{"formula": "unsupported (111) nanosheet comprising 3 cationic layers of orthorhombic Pca21-HfO2", "case": "c as the polar axis, 4 O removed from each side per 45 Å² cell, 2 F added for every O removed", "xc": "r²SCAN+rVV10", "remark": "not checked against measurements; it may have no barrier to the lower form; only metastable", "mean cation Bader charge in cation layer 1 (counted from the polarization's positive face) [e]": 2.72, "mean cation Bader charge in cation layer 2 (counted from the polarization's positive face) [e]": 2.67, "mean cation Bader charge in cation layer 3 (counted from the polarization's positive face) [e]": 2.73}